Ni2BeSi2 (nickel beryllium silicide) in P-3m1
functional: DFT (r2SCAN)
ρ: 5.41 g/cm³
cohesive energy (E_coh): 4.96 eV per atom
DOS at the Fermi level: 0.21 per eV per atom

CoAlO3 (cobalt aluminum oxide) in R-3
functional: DFT (r2SCAN)
ρ: 5.22 g/cm³
cohesive energy (E_coh): 5.64 eV per atom